DFT-HSE06 run on monoclinic hafnium(IV) oxide in P21/c, No. 14, nearest-neighbor Al_Hf–Nb_Hf pair, charge +1, spin 1/2, about C1 symmetry, nucleus: Al with 6 O at 1.84 to 2.09 Å, part of the defect, 2.07 Å from the atom with the most spin (remark: a lower, rearranged state exists; the isotropic part lacks core polarization) finished: isotropic ²⁷Al HFCC = -16.4 MHz, ²⁷Al dipolar hyperfine coupling b (A∥ = a_iso + 2b) = 0.88 MHz
PBEsol ΔSCF on r²SCAN+rVV10 geometries run on α-cristobalite SiO2(101) surface with 4.9 single silanol groups per nm², surface O atom (bonded to H and Si, and to Ga of the adsorbate; donating an H bond to O; 0.3 Å below the adsorbate-free surface's top heavy atom) beside intact adsorbed GaMe2Cl, coverage 0.61 per nm² (remark: its lab check passed, but had no case like this) finished: BE(O 1s) relative to E_vac of the surface prior to adsorption (single-line experimental calibration) = 539.03 eV, XPS chemical shift of O 1s from the substrate component = 1.09 eV